Calculated properties

tetragonal Pt6VZr [P4/mmm], neutral platinum monovacancy (next to 8 Pt and 4 Zr), simulation box of 32 atoms
functional: r2SCAN
remark: doubtful
M_tot per cell: 6.431 μB

tetragonal Cu2S4SnZn [I-4], chromium-for-zinc substitution, 1 out of 4
functional: PBEsol+SOC
M_tot per cell: 3.926 μB
maximum local spin moment: 3.416 μB
largest magnitude of the atomic orbital moment μL: 0.036 μB

monoclinic C2LaLiN4 [P2_1/m], cadmium-for-lithium substitution, 1 out of 4
functional: PBEsol
remark: doubtful
M_tot per cell: 0.106 μB
maximum local spin moment: 0.010 μB

monoclinic MgO8Ta2Zr [P2], neutral tantalum monovacancy (site 1 of 2), simulation box of 24 atoms
functional: PBEsol
M_tot per cell: 5 μB
maximum local spin moment: 1.008 μB